First-principles data

r2SCAN run on rhombohedral ordered InP0.75Sb0.25 in R3m, neutral P vacancy (site 3 of 3), 32-atom cell, chemical potentials of the pure elements finished: energy of formation = 2.2 eV
r2SCAN run on hexagonal Nb4NiInC2 in P-6m2, neutral interstitial O atom, 32-atom cell, chemical potentials of the pure elements finished: energy of formation = -1.4 eV
PBEsol run on Na2Ti6O13 in C2/m, neutral Ti-on-Na antisite, 42-atom cell, from the pure elements finished: energy of formation = 1.9 eV
r2SCAN run on trigonal MnPd2O6 in P-31m, neutral O vacancy, 27-atom cell, chemical potentials of the pure elements (remark: doubtful: it includes the strain energy of another functional's geometry) finished: energy of formation = 2.0 eV
HSE06 run on orthorhombic HfTa2NbC4 in Pmm2, neutral Nb vacancy, 32-atom cell, chemical potentials of the pure elements (remark: doubtful: it includes the strain energy of another functional's geometry) finished: energy of formation = 5.2 eV
HSE06 run on Mg3La4 in Cmmm, neutral Mg vacancy (site 2 of 2), 28-atom cell, Mg-rich (remark: doubtful: it includes the strain energy of another functional's geometry) finished: energy of formation = 0.9 eV
PBEsol run on rhombohedral Mg2Fe3P in R-3m, neutral Fe vacancy, 24-atom cell, chemical potentials of the pure elements (remark: not the ground state) finished: energy of formation = 1.3 eV
r2SCAN run on rhombohedral CsCrTe2 in R3m, neutral Cr vacancy, 28-atom cell, chemical potentials of the pure elements finished: energy of formation = 3.2 eV
PBEsol run on rhombohedral BaCaCuAl in R3m, neutral Al vacancy, 28-atom cell, chemical potentials of the pure elements finished: energy of formation = 1.0 eV
LDA run on InGa4N5 in Cm, neutral Ga vacancy (site 3 of 4), 30-atom cell, from the pure elements (remark: doubtful: it includes the strain energy of another functional's geometry) finished: energy of formation = 7.7 eV
SevenNet-l3i5 (machine-learned potential) run on tetragonal TaNb2Si2 in P4/mbm, neutral Si vacancy, 30-atom cell, chemical potentials of the pure elements finished: energy of formation = 2.4 eV
HSE06 run on trigonal In3GaP3As in P3m1, neutral As vacancy, 32-atom cell, chemical potentials of the pure elements (remark: doubtful: it includes the strain energy of another functional's geometry) finished: energy of formation = 2.5 eV
rev-vdW-DF2 run on trigonal TiSn4S2Se8 in P3m1, neutral S vacancy (site 1 of 2), 45-atom cell, chemical potentials of the pure elements (remark: doubtful: it includes the strain energy of another functional's geometry) finished: energy of formation = 1.2 eV
TM run on orthorhombic TiNiSi in Pnma, neutral Si vacancy, 24-atom cell, chemical potentials of the pure elements (remark: doubtful: it includes the strain energy of another functional's geometry) finished: energy of formation = 4.2 eV
SevenNet-0 (machine-learned potential) run on In2Ga2S3Te in P3m1, neutral In vacancy (site 1 of 2), 32-atom cell, from the pure elements (remark: doubtful: it includes the strain energy of another functional's geometry) finished: energy of formation = 2.8 eV
HSE06 run on tetragonal Ca2Ni4AlSi3 in P-4m2, neutral antisite Si on the Ni sublattice (site 1 of 3), 30-atom cell, chemical potentials of the pure elements (remark: doubtful: it includes the strain energy of another functional's geometry) finished: energy of formation = 0.3 eV